Calculated properties

## ordered Ta1.5Nb0.5Fe in P4/mmm
DFT (r2SCAN) results
hyperbolic window width: 0.00 eV
average interband contribution to Im(ε) in the 800–2500 nm range: 56

## GaBaF5 in P2_12_12_1
DFT (r2SCAN) results
K/μ: 1.78
longitudinal speed of sound: 3.98 km/s
sound velocity v_T (shear mode): 2.25 km/s
v_m: 2.51 km/s
θ_D: 310 K
minimal lattice thermal conductivity (k_min): 0.82 W/(m·K)

## Zr8Te2S in C2/m
DFT (r2SCAN) results
DOS at E_F with SOC: 0.62 per eV per atom

## Bi2RaF12 in P1
DFT (r2SCAN) results
hole DOS mass m_dh: 15 m₀
effective density of states in the valence band at room temperature: 1.5e+21 cm^-3
energy separation ΔE to the next valence band: 0.03 eV

## InAgBr4 in P-42c
r2SCAN+rVV10 results
minimum In–Br interatomic distance: 2.53 Å
minimum Ag–Br interatomic distance: 2.67 Å

## Tm15S22 in C2/m
DFT (r2SCAN) results
remark: metallic, and in good metals electrons carry most of the heat
K/μ: 2.23
longitudinal speed of sound: 4.49 km/s
sound velocity v_T (shear mode): 2.38 km/s
v_m: 2.66 km/s
θ_D: 282 K
minimal lattice thermal conductivity (k_min): 0.65 W/(m·K)

## ordered CaMg0.5Zn0.5 in P4/mmm
DFT (r2SCAN) results
volume: 27.7 Å^3/atom

## NiFe2MnN in P4/mmm
DFT (r2SCAN) results
electronic DOS at the Fermi energy: 0.59 per eV per atom